Relaxed structures from a DFT study of interstitial O near the interface of amorphous La2O3 on amorphous SiO2

They can include metastable forms and reference structures, such as a clean host or a free molecule. Learned potentials proposed many of the starting structures, and made any amorphous part.

A periodic cell (La72O249Si70, charge -1, net moment 1 μB), relaxed in HSE06:
391
Lattice="11 11 0 -11 11 0 0 0 26.0342" pbc="T T T"
Si 1.347 3.897 0.08
La -6.103 10.401 0.144
La 4.91 10.4 0.117
Si 1.346 14.86 0.05
O -5.405 8.067 0.265
O 5.71 8.079 0.254
O 0.964 19.143 0.314
O 0.977 8.198 0.354
La -9.668 11.874 0.46
La 1.326 11.859 0.489
O -3.603 10.744 0.625
O 7.412 10.828 0.615
La -2.284 3.038 0.757
O -1.037 11.383 0.829
O 9.986 11.392 0.829
La -2.315 13.982 0.779
O 2.698 14.309 0.831
O 0.094 3.246 0.861
O 2.701 3.356 0.862
La -0.694 6.505 0.945
O 0.09 14.258 0.87
La -0.669 17.401 0.906
O -8.009 10.473 1.112
O 3.033 10.516 1.121
La 2.797 6.991 1.436
La 2.825 17.974 1.356
O 6.131 14.263 1.519
O -4.891 14.256 1.552
O -2.207 4.96 2.22
O -2.233 15.935 2.195
O 5.403 10.517 2.444
La 7.283 8.916 2.487
O -5.655 10.558 2.483
O -1.488 19.157 2.499
O 0.868 6.185 2.631
O -1.538 8.245 2.578
La -3.791 8.979 2.629
O 0.937 17.066 2.581
La -4.534 5.283 2.831
O -2.406 13.031 2.83
O 8.633 13.037 2.808
O 4.095 5.661 2.95
O 1.286 11.902 2.942
O -9.7 11.974 2.917
La -4.528 16.255 2.852
O 4.108 16.661 2.861
O -8.206 8.258 3.343
La -0.953 11.037 3.286
La 10.09 11.053 3.287
La 6.404 12.489 3.316
La 2.667 14.804 3.32
La 2.719 3.764 3.369
O 2.9 8.315 3.359
La -7.944 10.585 3.497
La 3.143 10.62 3.502
La -4.644 12.491 3.467
O 6.416 7.435 4.041
O -4.62 7.42 4.112
O 4.083 13.189 4.055
O -6.855 13.253 4.084
La -1.411 3.851 4.242
La -1.387 14.846 4.221
La 0.182 18.531 4.177
La 0.032 7.522 4.29
O 8.001 10.165 4.324
O -3.106 10.36 4.318
O 6.934 14.963 4.529
O -3.997 14.992 4.599
O 0.455 20.801 4.772
O 0.984 3.62 4.924
La -7.002 7.093 4.921
La 4.002 7.104 4.949
O 0.297 9.791 4.892
O 0.957 14.6 4.857
O -0.942 1.613 5.048
O -0.945 12.607 5.051
O 3.536 15.858 5.514
O 3.573 4.874 5.643
O -0.987 5.726 5.634
O 6.357 12.307 5.612
O -0.99 16.767 5.599
O -4.745 12.341 5.843
La 1.175 12.442 5.836
La 1.156 1.51 5.885
O 1.782 7.291 6.021
O 2.92 10.694 6.035
O -8.067 10.866 5.972
La 5.204 14.253 6.014
O 1.782 18.325 6.017
La 7.382 8.531 6.085
La -5.654 14.463 6.214
La -3.746 8.374 6.343
La -2.59 11.884 6.451
La 8.428 11.977 6.498
O -6.057 8.465 6.75
La 1.407 16.107 6.716
La 1.479 5.098 6.791
O 5.224 8.162 6.848
La 1.378 20.41 6.99
La 1.181 9.307 7.052
O -2.32 3.119 7.587
O -1.596 8.151 7.586
O 7.337 10.281 7.645
La -6.206 10.67 7.628
O 10.532 10.911 7.583
O -2.295 14 7.58
O -4.196 6.595 7.725
La 4.75 10.398 7.718
O 1.59 13.804 7.679
La -2.218 16.538 7.731
O 1.401 2.782 7.822
La -2.062 5.757 7.773
O -3.634 10.241 7.781
O -0.325 11.3 7.752
O -2.254 18.839 7.806
O -4.709 15.939 8.041
O 5.03 12.852 8.239
O -6.02 13.106 8.315
O 5.331 15.074 8.348
O -0.126 16.149 8.545
O 2.748 9.572 8.645
O 0.009 5.315 8.701
O -8.264 10.086 8.669
O 2.796 16.564 8.802
O 2.956 5.394 8.882
La -6.156 6.909 8.958
La 4.86 6.78 9.064
La 9.281 9.71 9.139
La -0.369 13.725 9.096
La -1.603 9.866 9.176
La -0.468 2.976 9.303
La 7.07 13.778 9.282
La -3.957 13.946 9.267
La 3.245 14.114 9.313
La -7.858 13.946 9.431
O -5.91 9.139 9.829
O 5.189 9.129 9.8
O -2.495 4.498 10.097
O 8.948 12.346 10.057
O -2.053 12.358 10.078
O -2.484 15.549 10.118
La 1.124 17.092 10.375
La 1.258 6.128 10.501
O -0.012 19.464 10.467
O 0.195 8.633 10.583
O 1.185 14.679 10.655
O 1.158 3.715 10.806
O 2.639 12.196 10.785
La -8.091 9.85 10.87
La 2.787 9.807 10.87
O -8.335 12.26 10.995
O -4.909 6.588 11.108
O 6.142 6.59 11.134
O 3.247 7.28 11.177
O 3.105 18.315 11.188
O -2.494 9.803 11.411
O 8.471 9.823 11.424
O -6.819 14.819 11.55
O 4.153 14.78 11.549
O -4.47 13.393 11.576
O 6.523 13.365 11.592
La -4.62 8.85 11.661
La 6.35 8.863 11.695
La -3.035 5.34 12.093
La -2.947 16.354 12.108
La 8.556 12.119 12.242
La -2.454 12.153 12.232
O -6.107 10.553 12.43
Si -5.596 14.178 12.419
Si 5.38 14.151 12.42
O 4.802 10.514 12.451
La 2.012 13.56 12.457
La 2.019 2.612 12.631
O -0.335 17.237 12.639
La -0.721 19.723 12.621
O -0.288 6.285 12.656
La -0.715 8.76 12.669
La 4.215 17.102 12.726
La 4.296 6.1 12.813
O 0.026 1.482 13.015
O -9.467 9.718 13.043
O 0.037 12.473 13.02
O 1.564 9.718 13.097
O -2.157 3.381 13.222
O 1.989 5.085 13.243
O -2.15 14.373 13.244
O -4.965 15.444 13.189
O 6.003 15.432 13.172
O 1.94 16.001 13.209
O -2.817 7.568 13.342
O -6.368 13.098 13.409
O 4.609 13.063 13.4
O -2.795 18.595 13.371
Si -6.243 11.489 13.708
Si 4.735 11.46 13.727
Si 0.598 5.636 13.847
Si 0.578 16.603 13.822
O -5.318 7.693 13.855
O 5.708 7.703 13.915
O -1.47 10.705 14.012
O 9.536 10.688 14
Si -0.382 0.791 14.432
O -7.662 11.207 14.448
Si -0.379 11.802 14.443
Si -8.949 10.203 14.474
Si 2.057 10.209 14.536
O 3.355 11.194 14.537
Si -3.876 7.731 14.568
Si 7.162 7.74 14.607
O -4.904 11.342 14.644
O 6.11 11.305 14.616
Si -1.534 3.499 14.694
O -0.223 4.479 14.655
Si -1.541 14.5 14.72
O -0.266 15.518 14.701
O 0.972 17.83 14.882
O 0.949 6.822 14.96
O -10.106 11.112 15.204
O 0.882 11.114 15.233
O -1.058 2.046 15.276
O -8.48 8.897 15.331
O -1.045 13.053 15.293
O 2.494 8.899 15.402
O -3.648 9.139 15.362
O 7.388 9.138 15.415
O 3.542 17.357 15.4
O 3.534 6.373 15.45
O -2.692 4.116 15.673
O -3.583 6.592 15.695
O -2.72 15.086 15.692
O -3.547 17.585 15.716
Si 2.243 18.364 15.714
Si 2.227 7.365 15.777
Si -4.28 10.51 15.893
Si 6.724 10.511 15.898
O -5.339 15.781 16.201
O 5.668 15.759 16.188
Si -3.735 5.142 16.36
Si -3.735 16.136 16.376
Si 4.252 5.432 16.62
Si 4.254 16.422 16.578
O -3.163 11.383 16.678
O 7.82 11.414 16.679
O -5.506 10.225 16.91
O 5.489 10.225 16.905
O 3.135 15.31 16.948
O 3.138 4.312 16.98
O 2.1 18.338 17.33
O 2.096 7.329 17.393
O 0.988 2.902 17.746
O 1.004 13.869 17.726
O 4.491 17.42 17.83
O 4.495 6.417 17.879
O -3.368 5.168 17.955
Si -2.685 12.137 18.017
Si 8.302 12.164 18.019
O -3.372 16.149 17.971
O -1.09 1.345 18.117
O -1.078 12.318 18.115
Si 2.397 3.544 18.195
O -3.396 13.581 18.175
O 7.591 13.607 18.173
Si 2.406 14.534 18.163
Si 3.348 7.434 18.43
Si -5.801 9.874 18.448
Si 5.208 9.88 18.447
Si 3.341 18.43 18.382
O -7.079 8.91 18.516
O 3.932 8.914 18.538
O -7.587 13.376 18.638
O 3.438 13.381 18.612
Si -0.214 13.536 18.744
Si -0.229 2.555 18.763
O -1.217 3.835 18.921
Si -2.837 3.952 18.884
O -1.198 14.82 18.886
Si -2.819 14.927 18.878
O -4.479 9.152 19.086
O 6.536 9.167 19.082
O -6.165 11.227 19.258
O 4.855 11.238 19.252
O -3.123 11.334 19.334
O 7.868 11.362 19.339
O 1.984 4.547 19.407
O 1.983 15.531 19.377
Si -7.223 12.309 19.791
Si 3.787 12.317 19.771
O 2.87 17.934 19.817
O 2.885 6.945 19.869
Si -3.387 9.917 20.017
Si 7.615 9.942 20.018
O 0.382 2.172 20.222
O -1.948 9.203 20.246
O 9.058 9.239 20.246
O 2.452 11.544 20.25
O 0.39 13.166 20.21
O -8.557 11.545 20.288
O -3.353 4.064 20.41
O -3.31 15.033 20.411
Si 2.515 16.535 20.524
Si 2.526 5.539 20.561
O -6.577 13.172 21
O 4.415 13.179 20.99
O 3.861 4.823 21.106
O 0.077 10.788 21.142
Si -9.882 12.02 21.103
Si 1.127 12 21.073
O 3.846 15.828 21.092
O 0.315 8.195 21.238
O 0.329 19.218 21.198
O 0.063 21.814 21.201
Si -0.737 9.416 21.328
Si -0.734 20.424 21.334
O -4.149 10.17 21.407
O 6.848 10.186 21.409
O 1.488 16.944 21.715
O 1.504 5.939 21.76
Si -6.571 14.532 21.869
Si 4.403 14.537 21.863
Si -3.536 3.813 21.991
Si -3.505 14.81 21.992
Si 1.341 18.493 22.239
O 2.858 19.109 22.218
Si 1.34 7.489 22.279
O 2.853 8.117 22.253
O -5.084 14.866 22.34
O 5.886 14.87 22.354
O 1.656 12.522 22.51
O -9.349 12.57 22.529
O -2.961 13.364 22.515
O 8.011 13.355 22.48
O -2.836 4.984 22.829
O -1.452 9.469 22.762
O -2.819 16.007 22.809
O -1.449 20.407 22.768
Si -4.702 10.112 22.889
Si 6.309 10.102 22.895
O -6.252 9.702 23.046
O 4.758 9.695 23.065
O -7.451 14.321 23.208
O 3.508 14.315 23.19
Si -7.134 8.391 23.43
Si 3.871 8.39 23.457
O 6.391 11.547 23.61
O -4.638 11.568 23.579
O 7.166 9.019 23.723
O -3.834 9.056 23.744
O 0.833 18.771 23.74
O -6.103 7.21 23.782
O 4.888 7.199 23.817
O 0.843 7.773 23.784
Si -8.524 13.207 23.782
Si 2.467 13.167 23.767
O -2.008 7.152 23.913
Si -2.251 8.726 23.927
Si -3.455 12.652 23.901
Si 7.561 12.661 23.89
O -2.015 18.133 24.035
Si -2.255 19.706 23.952
Si -2.684 5.715 24.263
Si -2.697 16.675 24.277
O -2.243 11.837 24.618
O 8.799 11.88 24.602
O 1.386 3.029 24.672
O 1.358 13.954 24.666
O -7.959 8.694 24.801
O 3.059 8.705 24.834
O -10.053 10.325 24.768
O 0.97 10.342 24.768
O -7.643 12.339 24.813
O 3.381 12.322 24.788
O -4.036 13.712 24.932
O 6.988 13.737 24.908
Si 1.34 19.815 24.948
O -4.118 6.03 24.976
Si 1.355 8.834 24.972
O -4.155 16.944 24.962
O -1.79 4.974 25.334
Si -5.508 6.822 25.267
Si 5.509 6.816 25.295
O -1.809 15.895 25.322
O -1.818 9.286 25.373
O 9.156 9.323 25.378
La 4.849 14.453 25.734
La -6.148 14.482 25.767
Si -2.183 10.794 25.915
Si 8.836 10.841 25.902
O 1.367 16.432 25.913
O 4.524 16.721 25.928
O 1.336 5.474 25.987
O 4.528 5.764 26.016

A periodic cell (La72O249Si70, charge -2), relaxed in HSE06:
391
Lattice="11 11 0 -11 11 0 0 0 26.0342" pbc="T T T"
Si 1.357 3.87 0.075
La -6.12 10.447 0.128
La 4.921 10.462 0.092
Si 1.315 14.909 0.082
O -5.366 8.101 0.259
O 5.652 8.116 0.252
O 0.996 8.19 0.334
O 0.943 19.214 0.29
O 7.396 10.748 0.538
La -9.699 11.854 0.49
La 1.313 11.879 0.479
O -3.617 10.818 0.569
La -2.282 2.996 0.769
O -1.051 11.416 0.826
O 9.946 11.398 0.831
La -2.316 14.034 0.786
O 2.685 14.386 0.849
O 0.098 3.222 0.852
O 2.706 3.338 0.87
La -0.67 6.478 0.902
O 0.08 14.255 0.889
La -0.708 17.519 0.913
O -8.014 10.469 1.117
O 3.035 10.519 1.079
La 2.822 6.997 1.429
La 2.777 18.067 1.389
O -4.838 14.316 1.547
O 6.025 14.35 1.56
O -2.159 4.964 2.14
O -2.198 16.015 2.191
O -5.635 10.633 2.445
O 5.412 10.669 2.437
O -1.554 8.185 2.528
La -4.486 5.468 2.636
O 0.899 6.164 2.603
La -3.753 9.071 2.56
La 7.197 9.076 2.565
O 0.87 17.201 2.557
O -1.53 19.39 2.604
O -2.376 13.089 2.848
O 8.551 13.054 2.809
O 4.119 5.662 2.943
O 1.239 11.836 2.881
O -9.776 11.916 2.917
La -4.495 16.337 2.856
O 4.136 16.782 2.872
O 2.939 8.308 3.335
La -0.936 11.078 3.293
La 10.011 11.056 3.319
La 2.846 14.855 3.338
La 2.723 3.791 3.39
O -8.256 8.347 3.361
La 3.162 10.641 3.44
La -7.893 10.702 3.505
La -4.635 12.566 3.469
La 6.279 12.707 3.503
O 3.92 13.007 3.9
O -4.616 7.513 3.986
O 6.391 7.494 4.042
O -6.914 13.146 3.958
La -1.428 3.909 4.205
La -1.283 14.903 4.181
La 0.166 18.6 4.236
La 0.041 7.51 4.257
O -3.09 10.377 4.325
O -3.952 4.218 4.356
O 7.821 10.343 4.456
O -4.009 15.057 4.583
O 1.084 14.69 4.803
O 0.972 3.634 4.914
La -6.968 7.228 4.899
O 0.217 9.745 4.886
O 0.285 20.836 4.91
La 4.001 7.108 4.964
O -0.833 12.678 5.05
O -1.02 1.68 5.053
O 3.575 4.853 5.624
O 3.719 15.962 5.597
O -0.97 16.776 5.593
O -0.988 5.76 5.66
La 1.33 12.523 5.742
O -4.699 12.44 5.822
O 6.339 12.876 5.833
La 1.072 1.513 5.904
O 1.774 7.3 6.003
O 2.901 10.664 6.033
O -8.131 10.896 5.973
O 1.801 18.375 6.035
La 7.384 8.516 6.13
La -3.721 8.409 6.227
La -5.601 14.542 6.265
La 5.75 15.092 6.298
La -2.533 11.931 6.424
O -5.957 8.661 6.545
La 8.344 12.035 6.495
La 1.506 16.138 6.735
La 1.454 5.102 6.79
O 5.265 8.04 6.878
La 1.222 9.359 7.025
La 1.365 20.451 7.042
O -4.363 6.293 7.168
O -2.476 3.209 7.575
O 7.324 10.286 7.625
La -6.161 10.687 7.626
O 1.657 13.788 7.637
O -2.242 14.006 7.605
O -1.847 8.069 7.748
O -3.607 10.315 7.731
O 10.546 11.044 7.651
O 1.358 2.801 7.817
La -2.116 5.742 7.812
La 4.758 10.38 7.816
O -0.334 11.267 7.776
La -2.16 16.548 7.751
O -2.181 18.867 7.815
O -4.655 15.939 8.025
O -5.991 13.146 8.322
O -0.069 16.12 8.527
O -0.005 5.321 8.678
O 2.746 9.469 8.673
O -8.22 10.135 8.671
O 5.363 15.241 8.695
O 4.998 12.432 8.788
O 2.799 16.602 8.774
O 2.948 5.35 8.88
La -6.117 6.64 9.03
La 4.857 6.756 9.072
La 9.297 9.771 9.145
La -0.29 13.663 9.061
La -1.646 9.88 9.185
La -0.546 2.975 9.289
La 6.909 13.654 9.316
La -3.913 13.947 9.28
La 3.352 13.98 9.301
La -7.894 13.896 9.409
O 5.225 9.029 9.806
O -5.87 9.054 9.8
O -2.446 4.478 10.132
O 8.929 12.316 10.069
O -2.025 12.371 10.096
O -2.491 15.603 10.128
La 1.152 17.04 10.377
La 1.25 6.083 10.492
O 0.05 19.517 10.461
O 0.209 8.649 10.62
O 1.207 14.667 10.639
O 1.127 3.669 10.79
La -8.076 9.797 10.848
O 2.494 12.13 10.812
La 2.709 9.772 10.889
O -8.326 12.213 11.001
O -4.873 6.521 11.105
O 6.128 6.563 11.175
O 3.217 7.237 11.196
O 3.153 18.235 11.182
O -2.512 9.803 11.423
O 8.48 9.804 11.426
O -6.828 14.788 11.537
La -4.629 8.806 11.635
O -4.462 13.38 11.573
O 4.137 14.725 11.591
La 6.344 8.85 11.706
O 6.545 13.358 11.678
La -3.024 5.274 12.097
La -2.96 16.352 12.128
La -2.449 12.138 12.242
La 8.563 12.1 12.256
O -6.11 10.512 12.418
La 1.989 13.541 12.448
Si -5.603 14.153 12.406
O 4.764 10.482 12.458
Si 5.368 14.122 12.473
La 2.017 2.576 12.612
O -0.339 17.236 12.647
La -0.707 19.719 12.603
O -0.286 6.254 12.666
La -0.727 8.737 12.681
La 4.292 6.077 12.816
La 4.214 17.055 12.767
O 0.029 1.449 13.033
O -9.447 9.686 13.044
O 0.015 12.459 13.044
O 1.541 9.684 13.144
O -4.982 15.413 13.195
O 5.974 15.409 13.229
O 1.93 15.996 13.216
O -2.15 3.339 13.262
O 1.985 5.042 13.257
O -2.817 7.539 13.34
O -2.157 14.361 13.254
O 4.588 13.025 13.436
O -6.367 13.062 13.394
O -2.796 18.601 13.382
Si 4.717 11.419 13.739
Si -6.238 11.455 13.691
Si 0.569 16.596 13.828
Si 0.598 5.605 13.855
O -5.321 7.664 13.863
O 5.704 7.695 13.935
O -1.477 10.683 14.043
O 9.541 10.66 14.025
Si -0.373 0.761 14.451
Si -8.934 10.174 14.474
O -7.646 11.175 14.452
Si -0.39 11.786 14.466
Si -3.873 7.703 14.563
Si 7.16 7.734 14.616
Si 2.042 10.188 14.573
O 3.356 11.146 14.577
O -4.893 11.309 14.624
O 6.11 11.263 14.606
Si -1.522 3.467 14.726
O -0.225 4.461 14.682
Si -1.546 14.485 14.727
O -0.275 15.51 14.708
O 0.969 17.813 14.898
O 0.947 6.794 14.969
O -10.091 11.077 15.212
O -1.032 2.018 15.308
O -8.462 8.87 15.334
O 0.876 11.113 15.262
O -1.055 13.043 15.313
O -3.644 9.106 15.371
O 3.54 17.328 15.417
O 3.532 6.364 15.456
O 2.464 8.883 15.456
O 7.384 9.117 15.457
O -2.684 4.08 15.709
O -3.575 6.562 15.691
O -2.725 15.068 15.703
O -3.545 17.567 15.714
Si 2.244 18.343 15.721
Si 2.215 7.34 15.794
Si -4.276 10.485 15.881
Si 6.726 10.503 15.905
O 5.674 15.739 16.217
O -5.343 15.764 16.197
Si -3.727 5.121 16.372
Si -3.74 16.123 16.373
Si 4.25 5.418 16.616
Si 4.26 16.404 16.598
O -3.171 11.37 16.674
O 7.825 11.423 16.667
O -5.507 10.206 16.896
O 5.492 10.253 16.924
O 3.133 4.3 16.974
O 3.146 15.291 16.974
O 2.099 18.327 17.338
O 2.091 7.281 17.412
O 0.999 13.864 17.73
O 0.986 2.889 17.755
O 4.494 17.415 17.841
O 4.502 6.396 17.881
O -3.359 5.165 17.969
Si -2.693 12.132 18.009
Si 8.302 12.16 18.016
O -3.382 16.146 17.97
O -1.091 1.337 18.139
O -1.085 12.312 18.113
Si 2.392 3.543 18.195
O -3.404 13.576 18.174
O 7.592 13.603 18.187
Si 2.402 14.518 18.18
Si 3.355 7.41 18.431
Si -5.798 9.868 18.436
Si 3.342 18.427 18.385
O -7.078 8.907 18.519
O 3.928 8.897 18.518
Si 5.199 9.871 18.454
O 3.42 13.355 18.634
O -7.582 13.388 18.65
Si -0.224 13.531 18.742
Si -0.226 2.547 18.779
O -1.216 3.825 18.945
Si -2.836 3.946 18.898
O -1.206 14.816 18.88
Si -2.826 14.925 18.874
O -4.478 9.148 19.081
O 6.526 9.146 19.081
O -6.157 11.229 19.236
O 4.831 11.209 19.288
O -3.129 11.333 19.329
O 7.851 11.345 19.321
O 1.971 4.557 19.395
O 1.977 15.519 19.39
Si -7.212 12.305 19.786
Si 3.771 12.298 19.8
O 2.862 17.932 19.817
O 2.914 6.932 19.881
Si -3.388 9.916 20.011
Si 7.621 9.921 19.999
O 0.398 2.17 20.234
O -1.946 9.206 20.238
O 9.074 9.226 20.202
O 0.375 13.164 20.209
O -8.545 11.535 20.273
O 2.435 11.538 20.294
O -3.364 4.062 20.42
O -3.314 15.046 20.406
Si 2.52 16.531 20.525
Si 2.518 5.53 20.562
O -6.562 13.152 21.005
O 4.405 13.174 21.007
O 3.83 4.789 21.117
Si -9.863 12.006 21.1
Si 1.103 12.012 21.097
O 3.865 15.832 21.069
O 0.324 8.208 21.218
O 0.052 10.802 21.173
O 0.336 19.206 21.176
O 0.08 21.8 21.166
Si -0.742 9.414 21.328
Si -0.725 20.416 21.298
O -4.145 10.169 21.402
O 6.878 10.161 21.399
O 1.502 16.941 21.724
O 1.492 5.946 21.752
Si -6.574 14.51 21.878
Si 4.394 14.542 21.863
Si -3.549 3.832 22.004
Si -3.513 14.82 21.986
O 2.855 8.12 22.233
Si 1.35 18.497 22.228
O 2.867 19.111 22.208
Si 1.342 7.499 22.266
O -5.091 14.879 22.329
O 5.874 14.862 22.371
O -9.32 12.535 22.528
O 1.617 12.564 22.528
O -2.969 13.371 22.493
O 8.018 13.392 22.515
O -1.454 20.423 22.723
O -2.878 5.036 22.818
O -1.461 9.428 22.758
O -2.828 16.006 22.816
Si -4.697 10.12 22.885
Si 6.322 10.101 22.879
O -6.25 9.715 23.03
O 4.769 9.697 23.028
O -7.435 14.283 23.225
O 3.472 14.36 23.176
Si -7.129 8.406 23.423
Si 3.874 8.402 23.436
O -4.626 11.576 23.572
O 6.386 11.556 23.572
O 7.181 9.035 23.729
O -3.841 9.055 23.739
O 0.835 18.799 23.722
O -6.098 7.227 23.786
O 4.887 7.211 23.804
O 0.841 7.787 23.767
Si -8.505 13.162 23.797
Si 2.437 13.221 23.775
Si -2.262 8.728 23.947
Si -3.451 12.671 23.89
Si 7.55 12.66 23.901
Si -2.236 19.712 23.917
O -2.025 7.153 24
O -1.991 18.14 23.96
Si -2.711 5.705 24.283
Si -2.688 16.703 24.269
O -2.216 11.872 24.583
O 8.793 11.863 24.585
O 1.399 2.98 24.679
O -10.044 10.368 24.721
O 1.344 14.016 24.683
O -7.961 8.717 24.787
O 3.057 8.738 24.8
O 0.95 10.351 24.764
O -7.617 12.302 24.826
O 3.362 12.374 24.785
O -4.034 13.734 24.916
O 6.954 13.695 24.95
Si 1.337 19.857 24.917
O -4.148 6 25.008
Si 1.36 8.847 24.96
O -4.128 17.021 24.967
O -1.808 4.921 25.307
Si -5.518 6.848 25.281
Si 5.506 6.849 25.29
O 9.216 9.308 25.34
O -1.801 15.944 25.33
O -1.827 9.327 25.372
La 4.819 14.498 25.74
La -6.141 14.493 25.799
Si -2.182 10.844 25.889
Si 8.835 10.81 25.878
O 1.296 16.482 25.946
O 1.351 5.443 25.951
O 4.544 5.769 25.994
O 4.492 16.778 25.958
